| crystal | space group | case | functional | conduction band minimum below the vacuum level [eV] |
|---|---|---|---|---|
| Pb2HgCrO6 | P-1 | (001) surface, ending in O over PbO, from the bulk band edges | HSE06 | 4.19 |
| K4P2O7 | P63/mmc | (10-10) surface, ending in 2 K (out of K2P2O) over 2 O, P2O (out of K2P2O) and 4 O, from the bulk band edges | r2SCAN | 0.61 |